Simulation summary

SrAg2AuGa4 (I4/mmm), +3.6% uniaxial strain along [001], other dimensions held; PET-OMat-S (machine-learned potential) (remark: doubtful: it relaxed to a cell whose proportions differ from the given one's by over 8%); strain-induced change in total energy 5.695 meV per atom; uniaxial stress (tension positive) 2.167 GPa
Mn3Pt (P63/mmc); r2SCAN; formation enthalpy 0.15 eV per atom
Zr2Mo2CN3 (Imm2), +1% [010] uniaxial strain; SOGGA; density of electronic states g(E) within roughly 0.2 eV on either side of the Fermi level 0.438 states/eV per atom
Kr (Fm-3m), biaxially strained by +3% in the (111) plane, cell otherwise fixed; MACE-MPA-0+D3(BJ) (machine-learned potential); strain-induced change in total energy 1.405 meV per atom; average in-plane normal stress (+ tensile, − compressive) 0.134 GPa
K2InAsI6 (R3); PBEsol; V/N 41.1 Å³ per atom
K2LiAg3V2O8 (P-4), +2% biaxial strain in the (001) plane, other dimensions held; r2SCAN; electron effective mass m* 0.95 mₑ
CoNi3Se4 (P-43m); mBEEF; density of electronic states g(E) within roughly 0.2 eV on either side of the Fermi level 0.623 states/eV per atom; spin polarisation near the Fermi level 45.41 %; maximum local spin moment 1.495 μ_B
TlSeO2F (P21/m); HSE06; calculated electronic band gap 3.89 eV
YZr4TiGe4 (P4/m); HISS+SOC; density of electronic states g(E) within roughly 0.2 eV on either side of the Fermi level 0.664 states/eV per atom
Y2Pd2O5 (P42/m); PBEsol; Debye characteristic temperature from elastic data 388.9 K
Pb2HgZnSe4 (Pm); HSE06; electron effective mass m* 0.49 mₑ
La2Ag3Al (Fmmm); PBEsol; calculated electronic band gap 0.00 eV